At the HSE06 hybrid DFT level, TiCo2Al2 (R3m) (remark: doubtful: it includes the strain energy of another functional's geometry) shows a ΔHf of -0.13 eV per atom.